ordered Ga$_{0.5}$Al$_{0.5}$As$_{0.25}$Sb$_{0.75}$ (Cm, No. 8), (010)-oriented surface, 8.5 Å film / HSE06 / mean NN distance 2.548 Å / film thickness t from the outermost nuclear positions 7.157 Å / minimum interatomic distance 2.430 Å
TaNb$_2$W$_2$Mo (Cmmm, No. 65), (100)-oriented surface, 9.6 Å film / r²SCAN / mean NN distance 2.660 Å / film thickness t from the outermost nuclear positions 8.052 Å / minimum interatomic distance 2.563 Å
Sc6Sn2O (Fm-3m), (111) surface, 20.5 Å film / r²SCAN / mean NN distance 2.428 Å / film thickness t from the outermost nuclear positions 18.14 Å / minimum interatomic distance 2.210 Å
CsGaCl$_3$ (P-1, No. 2), (010)-oriented surface, 6.6 Å film / GGA-PBEsol / mean NN distance 2.458 Å / film thickness t from the outermost nuclear positions 4.788 Å / minimum interatomic distance 2.206 Å
In$_2$BiTe (Cmcm, No. 63), (001)-oriented surface, 6.1 Å film / r²SCAN / mean NN distance 2.981 Å / film thickness t from the outermost nuclear positions 4.054 Å / minimum interatomic distance 2.923 Å
SmCoGe, slab model of the (100) surface, about 11 Å thick, with Pb for the outermost Ge / GGA-PBEsol (remark: doubtful) / mean NN distance 2.503 Å / distance between the outermost atomic planes 10.95 Å / first-neighbor distance from a substitutional site to the film's host atoms 2.617 Å
Li$_6$NCl$_3$ (P-3m1, No. 164), (11-20)-oriented surface, 5.4 Å film / HSE06 / mean NN distance 2.159 Å / film thickness t from the outermost nuclear positions 5.107 Å / minimum interatomic distance 1.855 Å
CsAgSe$_4$ (P2$_1$2$_1$2$_1$, No. 19), (001)-oriented surface, 13.9 Å film / GGA-PBEsol / mean NN distance 2.616 Å / film thickness t from the outermost nuclear positions 11.71 Å / minimum interatomic distance 2.381 Å
Cu3Al (P3m1), (11-20) surface, 6.6 Å film / r²SCAN / mean NN distance 2.451 Å / film thickness t from the outermost nuclear positions 5.659 Å / minimum interatomic distance 2.376 Å
Mg4ZnSe5 (I-4m2), (100) surface, 8.3 Å film / HSE06 / mean NN distance 2.489 Å / film thickness t from the outermost nuclear positions 6.656 Å / minimum interatomic distance 2.420 Å
La$_4$YSe$_5$ (I4/mmm, No. 139), (110)-oriented surface, 11.9 Å film / r²SCAN / mean NN distance 2.956 Å / film thickness t from the outermost nuclear positions 9.615 Å / minimum interatomic distance 2.797 Å
TiF (R-3m), sheet, 2 layers / r2SCAN+D3(BJ) / mean NN distance 2.093 Å / distance between the outermost atomic planes 11.47 Å / mean layer spacing 6.884 Å
titanium monoselenide (Pnma, No. 62), (110)-oriented surface, 4.5 Å film / r²SCAN / mean NN distance 2.493 Å / film thickness t from the outermost nuclear positions 4.535 Å / minimum interatomic distance 2.468 Å
strontium hexafluorotitanate (R-3m, No. 166), (11-20)-oriented surface, 10.7 Å film / HSE06 / mean NN distance 1.952 Å / film thickness t from the outermost nuclear positions 9.878 Å / minimum interatomic distance 1.829 Å
Ni$_4$CuSe$_8$ (F-43m, No. 216), (001)-oriented surface, 4.9 Å film / r²SCAN / mean NN distance 2.333 Å / film thickness t from the outermost nuclear positions 2.887 Å / minimum interatomic distance 2.331 Å
Sc$_3$PdO (Cmcm, No. 63), (110)-oriented surface, 12.7 Å film / r²SCAN / mean NN distance 2.299 Å / film thickness t from the outermost nuclear positions 11.59 Å / minimum interatomic distance 2.116 Å